DFT results

[r2SCAN] BaYAu2Ge2 (barium yttrium gold germanide) (P-3m1): bare intraband plasma frequency ħω_p = 3.20 eV, energy of the lowest plasmon mode = 12.24 eV, fraction of incident sunlight absorbed by an opaque specimen = 51 %, fraction of daylight transmitted by a 10-nm-thick film = 31 %, hyperbolic spectral bandwidth Δ(ħω) = 0.00 eV, average interband dielectric loss factor ε″ over the 800–2500 nm band = 20
[r2SCAN] Mg2Ga7Al2 intermetallic (P-1): bare intraband plasma frequency ħω_p = 5.58 eV, lowest bare plasma energy over all polarisations = 4.62 eV, energy of the lowest plasmon mode = 13.64 eV, plasmonic quality factor −ε1/ε2 at 633 nm = 0.73, fraction of incident sunlight absorbed by an opaque specimen = 21 %, fraction of daylight transmitted by a 10-nm-thick film = 10 %
[r2SCAN] Ti5NbC6 (C2/m): bare intraband plasma frequency ħω_p = 4.65 eV, lowest bare plasma energy over all polarisations = 4.57 eV, energy of the lowest plasmon mode = 12.34 eV, fraction of incident sunlight absorbed by an opaque specimen = 51 %, fraction of daylight transmitted by a 10-nm-thick film = 25 %, hyperbolic spectral bandwidth Δ(ħω) = 0.00 eV
[r2SCAN] LaIrPtGa2 intermetallic (P4/nmm): bare intraband plasma frequency ħω_p = 4.02 eV, lowest bare plasma energy over all polarisations = 3.12 eV, energy of the lowest plasmon mode = 13.69 eV, fraction of incident sunlight absorbed by an opaque specimen = 42 %, fraction of daylight transmitted by a 10-nm-thick film = 26 %, hyperbolic spectral bandwidth Δ(ħω) = 0.00 eV
[r2SCAN] Ba2CaAg3Sn4 intermetallic (P-4m2): bare intraband plasma frequency ħω_p = 3.42 eV, lowest bare plasma energy over all polarisations = 1.98 eV, energy of the lowest plasmon mode = 10.96 eV, plasmonic quality factor −ε1/ε2 at 633 nm = 0.04, fraction of incident sunlight absorbed by an opaque specimen = 44 %, fraction of daylight transmitted by a 10-nm-thick film = 36 %
[r2SCAN] Zn4GaAl (F-43m): bare intraband plasma frequency ħω_p = 9.61 eV, energy of the lowest plasmon mode = 13.14 eV, plasmonic quality factor −ε1/ε2 at 633 nm = 3.3, fraction of incident sunlight absorbed by an opaque specimen = 8 %, fraction of daylight transmitted by a 10-nm-thick film = 11 %, average interband dielectric loss factor ε″ over the 800–2500 nm band = 115
[r2SCAN] Mg4Rh2Ag3 intermetallic (P-3m1): bare intraband plasma frequency ħω_p = 5.35 eV, lowest bare plasma energy over all polarisations = 4.61 eV, energy of the lowest plasmon mode = 10.68 eV, plasmonic quality factor −ε1/ε2 at 633 nm = 0.90, fraction of incident sunlight absorbed by an opaque specimen = 32 %, fraction of daylight transmitted by a 10-nm-thick film = 37 %
[r2SCAN] YRh3As (I4mm): bare intraband plasma frequency ħω_p = 3.44 eV, energy of the lowest plasmon mode = 14.57 eV, plasmonic quality factor −ε1/ε2 at 633 nm = 0.07, fraction of incident sunlight absorbed by an opaque specimen = 39 %, fraction of daylight transmitted by a 10-nm-thick film = 20 %, hyperbolic spectral bandwidth Δ(ħω) = 0.00 eV
[r2SCAN] ScZr4As5 (scandium zirconium arsenide) (Immm): bare intraband plasma frequency ħω_p = 4.84 eV, lowest bare plasma energy over all polarisations = 4.12 eV, energy of the lowest plasmon mode = 18.28 eV, fraction of incident sunlight absorbed by an opaque specimen = 48 %, fraction of daylight transmitted by a 10-nm-thick film = 39 %, hyperbolic spectral bandwidth Δ(ħω) = 0.00 eV
[r2SCAN] Y2Ta3Si4 (yttrium tantalum silicide) (P2_1/c): bare intraband plasma frequency ħω_p = 2.57 eV, lowest bare plasma energy over all polarisations = 2.31 eV, energy of the lowest plasmon mode = 18.12 eV, fraction of incident sunlight absorbed by an opaque specimen = 48 %, fraction of daylight transmitted by a 10-nm-thick film = 26 %, hyperbolic spectral bandwidth Δ(ħω) = 0.00 eV
[r2SCAN] NbMnGe (niobium manganese germanide) (P-62m): bare intraband plasma frequency ħω_p = 2.32 eV, energy of the lowest plasmon mode = 19.83 eV, fraction of incident sunlight absorbed by an opaque specimen = 46 %, fraction of daylight transmitted by a 10-nm-thick film = 25 %, average interband dielectric loss factor ε″ over the 800–2500 nm band = 35
[r2SCAN] Ca8P5Se (I-4): bare intraband plasma frequency ħω_p = 1.64 eV, energy of the lowest plasmon mode = 14.82 eV, fraction of incident sunlight absorbed by an opaque specimen = 75 %, fraction of daylight transmitted by a 10-nm-thick film = 82 %, hyperbolic spectral bandwidth Δ(ħω) = 0.00 eV, average interband dielectric loss factor ε″ over the 800–2500 nm band = 4.0
[r2SCAN] VNiAl2 (P4/mmm): bare intraband plasma frequency ħω_p = 3.22 eV, energy of the lowest plasmon mode = 17.90 eV, fraction of incident sunlight absorbed by an opaque specimen = 43 %, fraction of daylight transmitted by a 10-nm-thick film = 17 %, hyperbolic spectral bandwidth Δ(ħω) = 0.00 eV, average interband dielectric loss factor ε″ over the 800–2500 nm band = 28
[r2SCAN] AgSn intermetallic (P6_3/mmc): bare intraband plasma frequency ħω_p = 7.76 eV, lowest bare plasma energy over all polarisations = 7.16 eV, energy of the lowest plasmon mode = 5.24 eV, plasmonic quality factor −ε1/ε2 at 633 nm = 1.9, fraction of incident sunlight absorbed by an opaque specimen = 17 %, fraction of daylight transmitted by a 10-nm-thick film = 22 %
[r2SCAN] Mg8Zn2Sn intermetallic (C2/m): bare intraband plasma frequency ħω_p = 5.57 eV, lowest bare plasma energy over all polarisations = 5.41 eV, energy of the lowest plasmon mode = 11.72 eV, plasmonic quality factor −ε1/ε2 at 633 nm = 0.93, fraction of incident sunlight absorbed by an opaque specimen = 22 %, fraction of daylight transmitted by a 10-nm-thick film = 14 %
[r2SCAN] Mg2PdSn2 intermetallic (C2/m): bare intraband plasma frequency ħω_p = 4.13 eV, lowest bare plasma energy over all polarisations = 3.48 eV, energy of the lowest plasmon mode = 13.54 eV, fraction of incident sunlight absorbed by an opaque specimen = 40 %, fraction of daylight transmitted by a 10-nm-thick film = 17 %, hyperbolic spectral bandwidth Δ(ħω) = 0.00 eV